Task: estimate the HSE result for Li5Fe7O12 (C2).
Answer: formation energy -1.84 eV/atom

Task: estimate the r²SCAN result for orthorhombic ScNi4Al (Cmmm).
Answer: volume 13.0 Å³/atom

Task: estimate the r²SCAN+rVV10 result for a (10-1)-oriented triclinic ordered Sn0.9375Si0.0625H4 surface (P1).
Answer: surface energy 0.10 J/m2

Q: What does r²SCAN give for orthorhombic Ba5Ga4Se10 (Fmm2)?
A: The net magnetic moment is 0.00 μB/atom.

Q: What does derived from HSE06, and from the study of self-trapping (r²SCAN+rVV10, with the carrier's self-interaction removed), with any spin-orbit correction give for PbSeO4 (P21/c)?
A: The computed band gap, with any spin-orbit shift, less the depth of the self-trapped hole's level is 3.26 eV.

Q: What does HSE give for orthorhombic K2MnS2 (Ibam)?
A: The computed least direct gap is 3.78 eV.

Task: estimate the PET-MAD, on structures that it relaxed and DFT didn't result for a (112)-oriented orthorhombic MoFe2B4 surface (Immm) (remark: on (112), next to B, Fe and Mo).
Answer: energy of N2's fragments side by side by a learned potential, which relaxed the structures 0.09 eV

Task: estimate the r²SCAN+rVV10 result for orthorhombic La2SnS5 (Pbam).
Answer: volume 22.5 Å³/atom